DFT (r2SCAN) gives a Ga atom (bonded to 4 O at 1.82 to 1.87 Å) (the lower in coupling of 2 such) in reduced-density amorphous InGaZnO4 (ρ = 5.53 g cm⁻³) (defect-free quenched configuration #8) (remark: such values missed their lab check; a learned potential made the glass) a C_Q (e²qQ/h) of ⁷¹Ga of -10.3 MHz and an asymmetry ηQ of the quadrupole coupling tensor of 0.88.